Simulation summary

(2×1) Si(100) with Cl on every dimer atom, one each, etch step (*Si)2SiCl2 + HCl(g) → (*Si)SiCl3 + *SiH (HCl breaking the Si-Si back bond; once the site has reacted with 1 Cl2), surface area of 1.18 nm² per cell by transition-state theory on RPBE//r2SCAN+rVV10 (remark: r2SCAN+rVV10 missed its lab check on barriers; includes the strain of a crowded layer) → log10 r (r in s⁻¹ per free site) from the gas phase at 1 Torr, 25 °C -31.9, log10 r (r in s⁻¹ per free site) from the gas phase at 1 Torr, 250 °C -17.1, log10 r (r in s⁻¹ per free site) from the gas phase at 1 Torr, 600 °C -9.2
OH-terminated amorphous SiO₂ (4.1 OH nm⁻²), etch step (*O)3SiF + CH2F2(g) → (*O)2SiF2 + *OCH2F (CH2F2 breaking the Si-O back bond), cleavage of the 1.63 Å bond of the Si initially coordinated by F at 1.58 Å and O at 1.60, 1.61 and 1.63 Å, cell area 1.45 nm² by transition-state theory on r2SCAN+rVV10 (remark: this method missed its lab check on barriers; a lower path may exist; one patch of a glass that a learned potential made; one site of one small amorphous model; the reference surface relaxed to a lower form; the surface is metastable, as it has a lower form) → log₁₀ of the barrier-crossing rate (s⁻¹ per free site) from the gas phase at 25 °C and 1 Torr -33.6, log₁₀ of the barrier-crossing rate (s⁻¹ per free site) from the gas phase at 250 °C and 1 Torr -18.3, log₁₀ of the barrier-crossing rate (s⁻¹ per free site) from the gas phase at 600 °C and 1 Torr -9.9, log10 k (k in s⁻¹, reaction from the adsorbed state, 25 °C) -29.6, log10 k (k in s⁻¹, reaction from the adsorbed state, 250 °C) -11.7, log10 k (k in s⁻¹, reaction from the adsorbed state, 600 °C) -2.1